{"formula": "B-tantalum pentoxide", "sg": "C2/c", "xc": "GW (G₀W₀@r2SCAN)", "calculated VBM–CBM gap [eV]": 5.00, "measured": "Ta2O5 (phase not stated): band gap 4.0 eV"}
{"formula": "NiRu2Al3 intermetallic", "sg": "P4/mmm", "xc": "r²SCAN", "calculated VBM–CBM gap [eV]": 0.00}
{"formula": "Mg9Si5 (magnesium silicide)", "sg": "R-3c", "xc": "HSE06", "calculated VBM–CBM gap [eV]": 0.46}
{"formula": "CaCuF5 (calcium copper fluoride)", "sg": "P2_1/c", "xc": "HSE06", "calculated VBM–CBM gap [eV]": 3.67}
{"formula": "BiGeTe3", "sg": "P-31m", "xc": "HSE06", "calculated VBM–CBM gap [eV]": 0.75}
{"formula": "WMnP2 (tungsten manganese phosphide)", "sg": "P6_3/mmc", "xc": "r²SCAN", "calculated VBM–CBM gap [eV]": 0.00}
{"formula": "MnCo3Al2", "sg": "P4/mmm", "xc": "r²SCAN", "calculated VBM–CBM gap [eV]": 0.00}
{"formula": "Ag3ScAs2O8", "sg": "C2/m", "xc": "r²SCAN", "calculated VBM–CBM gap [eV]": 1.43}